{"compound": "Nb3ReS4Se4", "space_group": "P3m1", "system": "at 4 GPa", "method": "PBE+D3(BJ)", "N(E) within ~0.4 eV of E_F [states/eV per atom]": 0.686}
{"compound": "TaNb3V2N6", "space_group": "P3m1", "system": "-0.75% biaxial strain in the (0001) plane", "method": "DFT-PBE", "N(E) within ~0.4 eV of E_F [states/eV per atom]": 0.169, "E(ε) − E(0) [meV atom⁻¹]": 2.737, "average in-plane stress (σ_xx + σ_yy)/2 (tensile > 0) [GPa]": -5.580}